wurtzite GaN in P63mc, Mn_Ga–Li_Ga pair, charge -2, Cs symmetry, local vibrational mode: the highest of 8, mostly of atoms other than the defect's Li by r²SCAN (remark: may lie within the host's longitudinal optical band) → mode kinetic energy fraction on N at 2.01 Å from the defect Li atom (higher value of 2 such neighbors) 0.24, fractional contribution to the mode's kinetic energy from the smaller contributor of 2 nitrogen atoms 2.01 Å from the defect's lithium 0.22, squared amplitude of the normalised mass-weighted eigenvector on one N atom at a distance of 2.03 Å from the defect Li 0.15, squared amplitude of the normalised mass-weighted eigenvector on one N atom at a distance of 2.13 Å from the defect Li 0.06